When Cu2WS2Se2 (P2) is calculated with PBE+D3(BJ) (remark: doubtful), the mean electron mass is 0.92 electron masses.
When SnSi2O6 (C2) is calculated with LDA, the mean electron mass is 0.54 electron masses.
We ran PBE+D3(BJ) on a two-dimensional crystal of Ta2Se5 (Pmmn) (1-layer-thick film) and found that its mean electron mass is 0.36 electron masses.
When LaYSc2O6 (R3) is calculated with PBEsol, the mean electron mass is 1.57 electron masses.
When Sn3SiO8 (C2) is calculated with LAK, the mean electron mass is 0.45 electron masses.
When Sc4Ga3AlN8 (Cm) is calculated with WC (remark: doubtful), the mean electron mass is 0.36 electron masses.
When ZnSiN2 (zinc silicon nitride) (P3m1) is calculated with r2SCAN+D3(BJ), the mean electron mass is 0.27 electron masses.
When Y2O2Se (yttrium oxyselenide) (I4/mmm) is calculated with PBEsol (remark: doubtful), the mean electron mass is 4.16 electron masses.
When BiSbSe2Te (R3m) is calculated with PBE+D3(BJ), the mean electron mass is 0.12 electron masses.
When HfPt2S6 (P-31m) is calculated with rVV10 (remark: doubtful), the mean electron mass is 1.06 electron masses.
When a two-dimensional crystal of delta-gallium selenide (P6_3mc) (layer count 2) is calculated with revPBE+D3(BJ), the mean electron mass is 0.15 electron masses.
We ran RPBE on Cd4TeSe2S (P-42m) and found that its mean electron mass is 0.08 electron masses.
When NbV3O10 (Pm) is calculated with PBEsol, the mean electron mass is 1.17 electron masses.
When ZrSnGeSiO8 (Imm2) is calculated with r²SCAN, the mean electron mass is 0.34 electron masses.
We ran LDA on Sc2InAl2N5 (C2/m) and found that its mean electron mass is 0.55 electron masses.
We ran PBEsol on Pb2SbAs3O12 (P312) and found that its mean electron mass is 0.37 electron masses.
We ran PW91 on Hf3ZrSSe7 (Cm) (remark: doubtful: the gap is so narrow that the bands may be inverted) and found that its mean electron mass is 0.40 electron masses.
We ran PBE on Ag3AuAs4O12 (C2) and found that its mean electron mass is 0.58 electron masses.
When Cd6Te2S3Se (Cm) is calculated with PBEsol, the mean electron mass is 0.08 electron masses.
We ran vdW-DF-C09 on a two-dimensional crystal of ScCl3 (scandium chloride) (R-3) (layer count 3) and found that its mean electron mass is 2.30 electron masses.
When Mg2AsI (R3m) is calculated with PBEsol, the mean electron mass is 0.15 electron masses.
When ScInAl2N4 (Pm) is calculated with PBE, the mean electron mass is 0.25 electron masses.
When MgZn2Si3N6 (Cm) is calculated with PBE+D3(BJ), the mean electron mass is 0.25 electron masses.
We ran PBEsol on MgZnGe2O6 (Cm) and found that its mean electron mass is 0.22 electron masses.